{"compound": "pristine iridium (111) substrate", "system": "C atom (bonded to H and 2 C, and to Ir of the surface; C-C 1.45 to 1.50 Å, C-surface Ir 2.18 Å) of intact adsorbed Ir(acac)3, 0.63 nm⁻² coverage", "method": "r2SCAN on r2SCAN+rVV10 geometries", "Bader charge of C (ground state) [e]": -0.11, "Bader charge of C (with the core hole, counting its charge) [e]": -1.09, "adsorbate's gain of Bader electrons with the core hole (which overstates the charge transfer)": 0.83}
{"compound": "borosilicate glass with four B to 15 Si (modelled as Si30B8O72)", "system": "one He atom, at one cell's bottleneck, in a ring of 6 Si, 2 B and 8 O atoms, centred 2.07 Å from the nearest atom of the undisturbed glass, closest contact He to O 2.26 Å", "method": "r2SCAN+rVV10", "remark": "not checked against measurements; the glass is a bond-switching model", "barrier to permeation (highest point of the easiest path through the glass, relative to the free gas) [eV]": 0.27, "barrier to diffusion (highest point of the easiest path through the glass, relative to the lowest site) [eV]": 0.30, "zero-point correction to the barrier to permeation [eV]": 0.04}
{"compound": "V_O–H pair near the amorphous HfO₂/1L WS₂ heterointerface", "system": "1.1 Å from interface 1 on the amorphous HfO₂ side", "method": "HSE06+D3(BJ)", "remark": "one site in one model; shallow levels aren't counted; the passivant doesn't stay bonded at the defect; includes a wider rearrangement of the stack", "stable charge with the Fermi level at the VBM of monolayer WS2 [e]": 3, "stable charge with the Fermi level at the CBM of monolayer WS2 [e]": 1}
{"compound": "gaseous Ir(C5Me5)(C2H4)2", "system": "name: bis(ethylene)(pentamethylcyclopentadienyl)iridium", "method": "binary-encounter-Bethe (BEB) theory on G0W0 levels//ωB97X-D3(BJ)", "remark": "not checked against measurements", "electron-impact ionization rate coefficient (Maxwellian electrons, kT = 2 eV) [m³/s]": 2.8e-15, "electron-impact ionization rate coefficient (Maxwellian electrons, kT = 3 eV) [m³/s]": 1.6e-14, "electron-impact ionization rate coefficient (Maxwellian electrons, kT = 5 eV) [m³/s]": 8.3e-14, "electron-impact ionization rate coefficient (Maxwellian electrons, kT = 10 eV) [m³/s]": 3.7e-13}
{"compound": "aqueous oxidation of the Si-Sb bond of SiF3-SbH2 (a cluster model of antimony-doped silicon) by H2O2", "system": "stepwise oxidation mechanism, 3 additional explicit waters, etchant concentration 1 mol/L", "method": "r2SCAN-D4/SMD//B3LYP-D4", "remark": "this method missed its lab check", "Gibbs energy barrier at 25 °C (largest rise from the reactants or any minimum reached first) [kJ/mol]": 29.0, "log10 of the Eyring rate per bond in s⁻¹ (25 °C, 1 mol/L of etchant)": 7.7}
{"compound": "beta-gallium(III) oxide", "space_group": "#12", "system": "O-Al pair (Oᵢ–Al_Ga), charge 0, at a 6-fold site of Ga and a 3-fold site of O, C1 symmetry, atom: the defect's O, with 1 O and 1 Ga as neighbours", "method": "DFT-r2SCAN", "on-site force constant (stiffest axis, with all other atoms held) [eV/Å²]": 33.3, "on-site force constant (middle axis, with all other atoms held) [eV/Å²]": 11.9, "on-site force constant (softest axis, with all other atoms held) [eV/Å²]": 3.33}
{"compound": "organosilicate glass (SiCOH) with CH3/Si = 1/3 (Si₃₀C₁₀O₅₅H₃₀ model)", "system": "reaction Si-O + HBr → Si-Br + H-O of one molecule with one Si-O bond, at one 1.63 Å bond selected for a low product energy, attacked Si coordinated by 3 O and 1 C, leaving O by 2 Si, Si–O–Si angle 151°", "method": "transition-state theory on r2SCAN+rVV10", "remark": "not checked against measurements; the glass is a bond-switching model; rough, as the saddle's unstable mode wasn't resolved; no tunnelling or back reaction", "log10 of the prefactor in s⁻¹ (including the zero-point term, 900 °C)": 11.8}
{"compound": "IGZO", "space_group": "#10", "system": "Li-Al pair (Li_Zn–Al_Ga), cation-ordered cell, M = 2 μB at charge +1, M = 1 μB at charge 0", "method": "DD-r2SCAN", "remark": "the pair isn't bound at some charges", "transition level above valence band (+1/0) [eV]": 0.89, "transition level below conduction band (+1/0) [eV]": 3.20}
{"compound": "amorphous SiO₂ surface model (OH coverage = 4.1 nm⁻²)", "system": "band of the Si-O stretch of O bonded to Hf and Si (mixed with the symmetric Hf-O stretch of O bonded to Hf and Si; motion of the slab's own bonds; the higher in wavenumber of 2 such; one mode per cell) at the reacting site before the step (O)2HfCl2* + H2O → (O)2HfCl(OH)* + HCl (earlier: HfCl4 binds at O-H and loses Cl as HCl, then the grafted group loses Cl as HCl to another O-H), lateral cell size 1.5 nm²", "method": "DFT-PBEsol", "remark": "not checked against measurements; one small patch, and a learned potential made the glass; rough, from few k-points", "infrared intensity (per cell, summed over both in-plane directions) [km/mol]": 290}
{"compound": "4H polytype of SiC (P6₃mc) in which beryllium occupies 1.56% of the carbon sites (7.6×10²⁰ dopants per cm³)", "system": "neutral impurity under periodic boundary conditions, cubic-like (k) site surrounded by 4 Si, site-symmetry group 3m, cell held at the undoped r2SCAN lattice, without spin-orbit coupling", "method": "TASK on r2SCAN geometries", "remark": "not checked against measurements; another form is close in energy, and other methods may prefer it", "band velocity relative to the undoped band's (corrected for the array's band folding, valence band, at the level that one hole per dopant would reach)": 0.95, "spectral weight kept by the unfolded band (valence band, at the level that one hole per dopant would reach) [%]": 77, "share of the band on Be (valence band, at the level that one hole per dopant would reach) [%]": 0.6, "share of the band on the replaced atom before doping (valence band, at the level that one hole per dopant would reach) [%]": 1.1}
{"compound": "fluorinated anatase TiO₂(101) slab with F densities of 5.2 nm⁻² (terminal) and 5.2 nm⁻² (bridging)", "system": "surface F atom (bonded to Ti, and to Mo of the adsorbate; level with the adsorbate-free surface's top heavy atom) beside reacted MoO2Cl2 (turned into Cl2FMoO2 (with F from the slab, on F and Ti)), 0.86 nm⁻² coverage", "method": "r2SCAN ΔSCF on r2SCAN+rVV10 geometries", "remark": "its lab check passed, but had no case like this; other products may be lower", "core-level F 1s binding energy (from the vacuum level of the adsorbate-free surface, calibrated to one measured line) [eV]": 691.42}
{"compound": "non-crystalline In-Zn oxide of metal composition In:Zn = 1:5", "system": "Zn atom (bonded to 4 O at 1.96 to 2.16 Å), pristine, quenched model 6", "method": "HSE06 on r2SCAN geometries", "remark": "such values missed their lab check; a learned potential made the glass", "quadrupole coupling C_Q of ⁶⁷Zn [MHz]": -24.6}